First-principles data

crystal  symmetry  experiment  method  result
yttrium scandate  P63cm, hexagonal  YScO3 (perovskite, Pnma): density = 4.931 g/cm³ (from unit-cell volume)  r²SCAN  density 4.52 g/cm³; energy above competing phases 24 meV/atom; cohesive energy 7.18 eV/atom
Ge4NbWN8  Pmma  -  r²SCAN  density 6.94 g/cm³; energy above competing phases 1 meV/atom; cohesive energy 5.28 eV/atom; states at Fermi level 0.13 per eV per atom
Bi2SnS4  Pnma, orthorhombic  -  r²SCAN  density 5.84 g/cm³; energy above competing phases 12 meV/atom; cohesive energy 3.22 eV/atom
lithium niobite  P63/mmc, hexagonal  -  r2SCAN+rVV10  density 5.80 g/cm³; cohesive energy 6.18 eV/atom
Ca3LaRh4  R-3m, rhombohedral  -  MS2  density 6.91 g/cm³; states at Fermi level 0.47 per eV per atom
TbReCo  Cmcm, orthorhombic  -  r²SCAN  density 12.96 g/cm³; energy above competing phases 67 meV/atom; states at Fermi level 0.70 per eV per atom
MgIr3O8  Cmmm, orthorhombic  -  r²SCAN  density 9.53 g/cm³; energy above competing phases -9 meV/atom; cohesive energy 5.07 eV/atom; states at Fermi level 0.42 per eV per atom
Ga2Se5  C2/m, monoclinic  -  r2SCAN+rVV10  density 5.10 g/cm³; energy above competing phases 33 meV/atom; cohesive energy 3.26 eV/atom
Ta3CuAl2C  Fd-3m, cubic  -  r²SCAN  density 11.30 g/cm³; energy above competing phases -11 meV/atom; cohesive energy 6.61 eV/atom; states at Fermi level 0.33 per eV per atom
TeS  P3221  -  r2SCAN+D4  density 4.53 g/cm³; energy above competing phases 50 meV/atom
ordered GaTe0.5Se0.5  R3m, rhombohedral  -  vdW-DF3-opt2  density 5.19 g/cm³; energy above competing phases 29 meV/atom
BaNb7O9  P4/mmm, tetragonal  -  r²SCAN  density 7.04 g/cm³; energy above competing phases -3 meV/atom; cohesive energy 6.79 eV/atom; states at Fermi level 0.21 per eV per atom
Li2PbNiO4  P4122, tetragonal  -  r2SCAN+U  density 6.94 g/cm³; energy above competing phases 23 meV/atom
MgAl2GeAs4  I-4, tetragonal  -  r²SCAN  density 3.94 g/cm³; energy above competing phases 32 meV/atom; cohesive energy 3.50 eV/atom
Be2GeSiN4  Pmn21  -  r²SCAN  density 4.16 g/cm³; energy above competing phases 1 meV/atom; cohesive energy 5.49 eV/atom
Ba2SrMgTe2S3  P21/m, monoclinic  -  r2SCAN+rVV10  density 4.75 g/cm³; energy above competing phases 58 meV/atom; cohesive energy 4.39 eV/atom